First-principles data

According to r2SCAN, an O atom (bonded to 4 In; 3.83 Å from the defect) at interstitial H (charge -1; as a hydroxyl; nearest metals Ga at 2.6 Å, Zn at 2.6 Å, Zn at 2.7 Å, In at 3.0 Å and Ga at 3.2 Å) in InGaZnO4 (amorphous) (remark: not checked against measurements; a learned potential made the glass; it may ionize in a larger cell; metals trap two of the electrons, and in HSE06 such forms are almost never as stable as charge +1; includes a lasting rearrangement of the glass; without the cell's charged background, about 0.2 eV higher per unit of positive charge; with the core hole its sign may differ) has an initial-state oxygen 1s core-electron binding energy minus its mean value in the film without defects of -0.01 eV and an O 1s binding energy shift without final-state effects, relative to the same atom in the absence of the defect of -0.30 eV.